DFT results

According to DFT (PBEsol), cubic indium arsenide (F-43m, No. 216) (under biaxial strain of -3% in the (001) plane, other dimensions fixed) has an energy relative to the unstrained cell of 20.93 meV/atom and a mean in-plane stress, positive in tension of -4.249 GPa.
At the PET-MAD-S 1.6+D3(BJ) (machine-learned potential) level, InGaO3 (indium gallium oxide) (R3c, No. 161) (under biaxial strain of +1.5% in the (11-20) plane) shows an energy relative to the unstrained cell of 4.647 meV/atom and a mean in-plane stress, positive in tension of 4.352 GPa.
At the PET-MAD-S 1.6 (machine-learned potential) level, hexagonal-diamond germanium (under biaxial strain of +2.4% in the (0001) plane, other dimensions fixed) shows an energy relative to the unstrained cell of 11.80 meV/atom and a mean in-plane stress, positive in tension of 3.238 GPa.
At the PET-OMAD-S (machine-learned potential) level, TiTaSi2 (P-6m2) (+1.12% shear strain between [11-20] and [0001]) shows an energy relative to the unstrained cell of 0.896 meV/atom and a shear stress of 1.687 GPa.